Calculations on TlSn2PTe2 (No. 164) with r²SCAN+rVV10 yield a density of 7.07 g/cm³, an energy above competing phases of 67 meV/atom, a cohesive energy of 3.13 eV/atom and a states at Fermi level of 0.36 per eV per atom. Experiment gives CuInTe2 (I-42d) a formation enthalpy of -107.1 kJ/mol. Calculations on CuInTe2 (No. 122) with r²SCAN+rVV10 yield a formation energy of -0.33 eV per atom. With r²SCAN, we obtain for a (10-11)-oriented surface of AlB2-type ZrB2 (No. 191) a surface energy of 2.94 J/m². Calculations on a (10-14)-oriented surface of GeBr2 (No. 166) with r²SCAN+D4 yield an ionization potential of 6.24 eV. With r²SCAN, we obtain for In3GaSe3 (No. 58) a formation energy of -0.56 eV per atom. With r²SCAN+rVV10, we obtain for CdAl2SiP4 (No. 121) a formation energy of -0.50 eV per atom. With r²SCAN, we obtain for hexagonal InGaO3 (temperature: 300) a lattice thermal conductivity along c at 300 K by the Boltzmann equation in r2SCAN of 22.06 W/(m K). Calculations on NaCaGa3P4 (No. 17) with r²SCAN yield a volume of 20.6 Å³ per atom. With r²SCAN, we obtain for LiBaInTe2 (R3m) a bulk modulus of 19 GPa. With phonons at Γ and the response to a field (r²SCAN), we obtain for ZnH2 (No. 136) (temperature: 300, bands: hse06, carriers: electrons, doping: 19) a static permittivity, as AMSET was given it of 27.4 and a polar phonon's effective energy of 101 meV. With r²SCAN, we obtain for Ba3ScN3 (No. 64) a density of 5.69 g/cm³ and a cohesive energy of 4.45 eV/atom. Experimentally, Sn2S3 (Pnma) has a band gap of 1.1 eV (single crystal, 300 K, indirect, XPS and IPES). Calculations on ottemannite Sn2S3 (No. 62) with HSE06+D3 yield a calculated band gap of 1.06 eV. With a fit to the RPA's screening (on r²SCAN's bands), we obtain for ZrV2O7 (No. 148) an inverse range of the screening of 1.13 Å⁻¹. With HSE06, we obtain for LiLaCu2O4 (I4/mmm) (remark: or more, without spin-orbit coupling) a hole mass in HSE06, in the heaviest direction of 50 mₑ. With r²SCAN, we obtain for MnSi4P5 (No. 1) a bulk modulus of 115 GPa. Calculations on CaZnAlSbO6 (No. 86) with r²SCAN yield a net magnetic moment of 0.00 μB per atom.